According to ωB97M-V//r²SCAN+rVV10, H2 adsorbed on amorphous HfO$_{2}$ surface of 6.7 OH/nm² carrying the O-MoOF$_{3}$* product of the MoOF$_{4}$ step O-H* + MoOF$_{4}$ → O-MoOF$_{3}$* + HF (1.19 nm² cell) (remark: not checked against measurements; one patch of a glass that a learned potential made; the precursor's own reaction is doubtful) has a molecular adsorption energy, E(surface + molecule) − E(surface) − E(molecule) of -0.09 eV.
According to transition-state theory on optB88-vdW//r²SCAN+rVV10, MoCl5 adsorbed on a full inhibitor layer of FC6H4NH2 (bound by FC6H4NH2 → C6H5NF* + ½ H2; 2.6 per nm²), less one molecule per cell, on bare Mo(110) (1.54 nm² cell, gas at 10 Pa) (remark: not checked against measurements; its electronic state is in doubt; with estimated vibrations) has a base-10 logarithm of the equilibrium fractional coverage of the intact adsorbate at 400 °C, without reactions of 0.0.
At the r²SCAN+rVV10 level, HfCl4 adsorbed on a full inhibitor layer of CF3C2H4SH (bound by CF3C2H4SH → C3H4SF3* + ½ H2; 6.1 per nm²), less one molecule per cell, on bare W(110) (1.48 nm² cell) (remark: the reference layer relaxed to a lower form) shows a d$_{min}$(Cl_molecule–F_inhibitor) of 3.18 angstrom, a height of the precursor's Hf relative to the undisturbed layer's topmost non-H atom of 2.1 angstrom and a Bader charge of the adsorbate of 0.04 e.
According to r²SCAN+rVV10, the reaction C4H11O3Si* + H2O → Si(nBu)(OH)3 + OH* at a full inhibitor layer of butyltrihydroxysilane (bound by Si(nBu)(OH)3 + NH2* → SiC4H11O3* + NH3; 3.4 per nm²) on amorphous Si$_{3}$N$_{4}$ with 4.3×10¹⁴ cm⁻² NH$_{2}$ and 4.3×10¹⁴ cm⁻² NH (1.16 nm² cell) (remark: its edge-sharing tetrahedra may be unusually reactive; one patch of a glass that a learned potential made; the slab has a lower form) has a r(H–N) for the bond formed, product structure of 1.02 angstrom and a r(O–Si) for the bond formed, product structure of 1.63 angstrom.
At the r²SCAN+rVV10 level, H2 adsorbed on Cu2O(100) with 5.6 bridging OH per nm² (a model of copper's native oxide), carrying the product of CoCp(CO)2 → C7H4CoO2* + H* (by C-H scission) (1.43 nm² cell) (remark: the precursor's own reaction is doubtful) shows a change in the cell's dipole moment on adsorption (positive if its positive end points outward) of 0.00 e Å, a ZPE correction to the adsorption energy of 0.07 eV and a harmonic-limit adsorption entropy at 250 °C, 1 bar of -80 J/(mol K).
According to optB88-vdW//r²SCAN+rVV10, the reaction Hf(NMe2)4 → Hf(NMe2)3* + NMe2* (Hf(NMe2)4 = tetrakis(dimethylamido)hafnium) at a full inhibitor layer of pyridine (bound by pyridine → C5H4N* + ½ H2; 4.2 per nm²), less one molecule per cell, on clean (111) facet of Pt (1.67 nm² cell) (remark: not checked against measurements; from a constrained structure, not a true saddle) has an E$_{TS}$ relative to the separated reactants of 1.52 eV, an activation energy from the adsorbed state of 2.59 eV and a transition-state energy difference between the inhibited and uninhibited surfaces (inhibited − uninhibited, each at its best site) of 4.18 eV.
According to transition-state theory on optB88-vdW//r²SCAN+rVV10, the reaction RuH(PhEt)* + H2 → RuH2(PhEt·H)* on Si(100)-(2×1), with one H on each dimer atom, carrying the product of Ru(PhEt)(Et-chd) → Ru(PhEt)* + Et-chd (1.18 nm² cell, gas at 10 Pa) (remark: not checked against measurements; a lower path may exist; the path runs on past a lower product; the precursor's own reaction is doubtful; the product can fall back, so it assumes a further step that takes 1 s; with estimated vibrations) has a log10 of the net rate per site in s⁻¹ at 150 °C, ignoring competing reactions of -23.0, a log10 of the net rate per site in s⁻¹ at 250 °C, ignoring competing reactions of -20.4, a log10 of the net rate per site in s⁻¹ at 350 °C, ignoring competing reactions of -18.7 and a log10 of the net rate per site in s⁻¹ at 450 °C, ignoring competing reactions of -17.4.
At the transition-state theory on optB88-vdW//r²SCAN+rVV10 (no better than guessing on published processes) level, the initial uptake of bis(ethylcyclopentadienyl)ruthenium with no inhibitor on Si0.5Ge0.5(100)-(2×1), with one H on each dimer atom versus methylated amorphous SiO2 (a model of SiOCH), with 2.8 Si-CH3 and 1.4 OH per nm² (precursor at 10 Pa) (remark: r2SCAN+rVV10 missed its lab check on sticking probabilities; first steps on ideal surfaces, not a film's selectivity; one patch of a glass that a learned potential made; the slab may have a lower form; this approach missed its lab check on selectivity; uptake on SiOCH may be too high) shows a log10[R(H/SiGe)/R(SiOCH)] at T = 250 °C of 0.3 and a log10[R(H/SiGe)/R(SiOCH)] at T = 350 °C of -0.2.
According to transition-state theory on r²SCAN+rVV10, the reaction Ru(EtCp)2 → Ru(EtCp)* + EtCp* (Ru(EtCp)2 = bis(ethylcyclopentadienyl)ruthenium) at a full inhibitor layer of butanal (bound by butanal → C4H7O* + ½ H2; 6.1 per nm²), less one molecule per cell, on clean (0001) facet of Co (1.47 nm² cell, gas at 10 Pa) (remark: not checked against measurements; from a constrained structure, not a true saddle; the inhibitors move aside, over an unknown barrier; the reference layer relaxed to a lower form; with estimated vibrations) has a log k (base 10, k in s⁻¹) for the surface reaction from the adsorbed state at 250 °C of -60.3.
At the RPBE//r²SCAN+rVV10 level, the reaction Mo(PhEt)2 → C16H19Mo* + H* (by C-H scission, on the surface's metal atoms; Mo(PhEt)2 = bis(ethylbenzene)molybdenum) on bare cubic TaN(100), distorted (1.54 nm² cell) (remark: r2SCAN+rVV10 missed its lab check on barriers; a higher saddle may lie on the way; a structure isn't fully relaxed; its electronic state is in doubt; the ideal slab's distortion is peculiar to this cell) shows an E$_{TS}$ relative to the separated reactants of 1.92 eV.
According to optB88-vdW//r²SCAN+rVV10, the reaction N-H* + Ru(dmbd)(CO)3 → N-Ru(CO)3(dmbd·H)* (Ru(dmbd)(CO)3 = tricarbonyl(2,3-dimethylbutadiene)ruthenium) on amorphous Si2N2O with 1.7 NH2, 3.4 OH and 3.4 NH per nm² (1.18 nm² cell) (remark: r2SCAN+rVV10 missed its lab check on barriers; a lower path may exist; its edge-sharing tetrahedra may be unusually reactive; one patch of a glass that a learned potential made; the slab has a lower form) has an activation energy from the adsorbed state of 1.98 eV and an E$_{TS}$ relative to the separated reactants of 0.99 eV.
At the optB88-vdW//r²SCAN+rVV10 level, the reaction Hf(OtBu)4 → C16H35HfO4* + H* (by C-H scission, with the H going to the surface's N; Hf(OtBu)4 = tetrakis(tert-butoxo)hafnium) on bare TiN(100) slab (1.78 nm² cell) (remark: r2SCAN+rVV10 missed its lab check on barriers) shows an activation energy from the adsorbed state of 1.39 eV and an E$_{TS}$ relative to the separated reactants of -2.07 eV.